First-principles data

According to PET-MAD-S 1.6 (machine-learned potential), rhombohedral BaCaBiBr [#166] has a K_0 of 27 GPa.
At the PET-OMAD-S+D3(BJ) (machine-learned potential) level, rhombohedral SnSbSe3 [#148] shows a K_0 of 39 GPa.
At the DFT-PBEsol level, orthorhombic ordered Hf1.25Zr0.75N2O [#44] (remark: doubtful: it relaxed to a cell whose proportions differ from the given one's by over 8%) shows a K_0 of 162 GPa.
At the EAM (force field) level, monoclinic Pt5PdCo5Ni [#8] shows a K_0 of 228 GPa.
According to PET-MAD-S 1.6 (machine-learned potential), orthorhombic Sc4CSeS2 [#65] has a K_0 of 99 GPa.
According to SevenNet-l3i5 (machine-learned potential), Zn2Al3GaSe4S4 [P222] has a K_0 of 47 GPa.
At the DFT-PBEsol level, orthorhombic ScTiCo4Ga6 [#38] shows a K_0 of 136 GPa.
At the DFT-PBEsol level, Ag2HgGeS3Te [Cm] shows a K_0 of 48 GPa.
According to DFT-PBEsol, La5AgIn4 [P4/mmm] has a K_0 of 50 GPa.
At the DFT-PBEsol level, TlSe-type In0.5Ga0.5Te shows a K_0 of 30 GPa.
At the MACE-MPA-0 (machine-learned potential) level, monoclinic VMoO5 [#8] shows a K_0 of 89 GPa.
At the PET-OMat-S (machine-learned potential) level, YScIr6B [F-43m] shows a K_0 of 234 GPa.